With r²SCAN, we obtain for C40 chromium disilicide (+3% strain applied along the [0001] axis) a strain energy of 12.11 meV/atom and a σ_uniaxial (tensile > 0) of 10.80 GPa. Calculations on lanarkite-type lead oxymolybdate (uniaxial ε_[100] = +3%, ε⊥ = 0) with PET-MAD-S 1.6 (machine-learned potential) yield a strain energy of 3.128 meV/atom and a σ_uniaxial (tensile > 0) of 1.877 GPa. Calculations on a free-standing 2D crystal of PtSe2Te2Zr (under an in-plane biaxial strain of -1.5%) with r²SCAN yield a strain energy of 4.886 meV/atom and a mean normal membrane stress (tension positive) of -1.252 N/m. Calculations on BiLi2NbO6 [R3] ((0001) biaxial strain, ε = +2.4%) with MACE-MPA-0 (machine-learned potential) yield a strain energy of 9.528 meV/atom and an average in-plane normal stress (+ tensile, − compressive) of 4.937 GPa.